First-principles data

Crystal  Space group  Case  Method  Remark  Result
Li2H4O2BrI  Pmm2  S substituting for O (site 1 of 2), 1 in 8  DD-PBE0  -  calculated widest DOS gap near the Fermi level EF 6.024 eV; calculated energy of the lowest unoccupied state relative to the highest occupied state 6.024 eV
Ag8Al (100)  I4/mmm  17.1 Å film  r2SCAN+D4  -  E_vac − EF 4.11 eV
CrAl2 (001)  I41/amd  5.8 Å film  HISS  -  calculated band gap 0.00 eV
La2SbO2 (101)  I4/mmm  7.7 Å film  r2SCAN+SOC  doubtful: the cells may differ in a second way, such as a distortion that only some of them made, so their differences needn't come from the stated change  density of states within about 0.2 eV of the Fermi energy 0.248 states/eV per atom
RbAmO2F2 (11-20)  R-3m  8.5 Å film  LDA+U  -  valence band maximum below the vacuum level 5.35 eV
Mg3ScNi4 (110)  P4/mmm  6.5 Å film  PBEsol  -  calculated band gap 0.00 eV
TiCu2 (100)  Cmcm  11.8 Å film  r2SCAN+D3(BJ)-ATM  -  density of states within about 0.4 eV of the Fermi energy 0.894 states/eV per atom
Sc2ZnN  Cmcm  (110) surface, 9.3 Å film  PBEsol  -  E_vac − EF 2.71 eV
Mn2CoAl3  P4/mmm  Cd substituting for Al (12-fold site), 1 in 12  PBEsol  -  density of states within about 0.4 eV of the Fermi energy 0.505 states/eV per atom; spin polarisation near the Fermi level -23.50 %; net spin magnetisation per cell 18.69 μB; maximum site-projected spin moment 2.394 μB
La5SnTe4  I4/m  -  PBEsol  -  B0 59 GPa
NaAgGa2S4  I-4  neutral antisite S on the Ag sublattice, 32-atom cell, from the pure elements  optPBE-vdW  doubtful: it includes the strain energy of another functional's geometry  defect formation enthalpy ΔHf 1.78 eV
Ga7N2P3As2  P1  neutral N interstitial, 28-atom cell  LDA  -  net spin magnetisation per cell 0.912 μB; maximum site-projected spin moment 0.197 μB
Sc3Pd2  P4/mmm  (110) surface, 4.6 Å film  HSE06  -  density of states within about 0.2 eV of the Fermi energy 0.730 states/eV per atom
HPbOI  -  P substituting for O in a sheet, 25% P  HSE06  doubtful: the run may have ended in a false, metastable or unconverged electronic or spin state  calculated widest DOS gap near the Fermi level EF 1.463 eV; calculated energy of the lowest unoccupied state relative to the highest occupied state 0.000 eV; net spin magnetisation per cell 0.000 μB; maximum site-projected spin moment 0.000 μB
Mg4Cd4Se5Te3  Pm  substitutional Na on the Mg site (site 2 of 4), 1 in 8  r2SCAN  doubtful  net spin magnetisation per cell 0.106 μB; maximum site-projected spin moment 0.041 μB
Zr2Pd9Ge  P4/mmm  substitutional Nb on the Zr site, 1 in 4  TM  doubtful: it includes the strain energy of another functional's geometry  substitution energy E_sub 1.77 eV
Y4PtZn2Al  R-3m  (11-20) surface, 7.5 Å film  HSE06  -  E_vac − EF 3.62 eV
Sr3Cu2Fe2As4  P-3m1  -  PBEsol  -  density of states within about 0.4 eV of the Fermi energy 0.533 states/eV per atom; spin polarisation near the Fermi level -38.57 %; maximum site-projected spin moment 2.148 μB
RbCsAu4AsP  F222  -  r2SCAN+rVV10  doubtful  extinction coefficient at 589 nm 1.977
Ta2W2C3Si  C2/m  -  r2SCAN  -  density of states within about 0.2 eV of the Fermi energy 0.375 states/eV per atom
Li2Ba2SbBi  P-6m2  Mg substituting for Li (next to 3 Bi), 1 in 8  HSE06  -  calculated widest DOS gap near the Fermi level EF 0.869 eV; calculated energy of the lowest unoccupied state relative to the highest occupied state 0.000 eV
ZrNiIr  Imma  -  PBEsol  -  density of states within about 0.4 eV of the Fermi energy 0.997 states/eV per atom
ZnBr2 (110)  I-42d  8.2 Å film  HSE06  -  calculated band gap 4.51 eV
TiVW4N6  Pm  neutral interstitial C atom, 24-atom cell  PBEsol+DMFT  -  max. long-lived d moment (PM state) 0.149 μB; largest instantaneous d-shell magnetic moment 1.709 μB
Co3PdNi2 (11-20)  P3m1  5.1 Å film  r2SCAN  -  density of states within about 0.2 eV of the Fermi energy 0.894 states/eV per atom; spin polarisation near the Fermi level -61.26 %; maximum site-projected spin moment 2.150 μB
MgPt5As  P4/mmm  -  r2SCAN  -  density of states within about 0.4 eV of the Fermi energy 0.409 states/eV per atom
CaPb4S5  I4/m  neutral S vacancy (next to 1 Ca and 5 Pb), 30-atom cell  r2SCAN+rVV10  -  calculated widest DOS gap near the Fermi level EF 0.722 eV; calculated energy of the lowest unoccupied state relative to the highest occupied state 0.722 eV
Sn5Ge5Si6  P1  -  sX-LDA  -  calculated energy of the lowest unoccupied state relative to the highest occupied state 0.035 eV
Cs2InCrI6 (110)  Fm-3m  16.6 Å film  PBEsol  not the ground state  conduction band minimum below the vacuum level 4.76 eV
Pt6Cu5Al (010)  Cmmm  5.9 Å film  r2SCAN  -  E_vac − EF 5.13 eV
CdHgZn2Te4  Cm  -  PBEsol+D3(BJ)  -  orientationally averaged effective hole mass (harmonic average) 0.144 m0
Mn2Ga2AlIn  Amm2  -  HSE06  -  magnetic moment per atom 1.18 μB/atom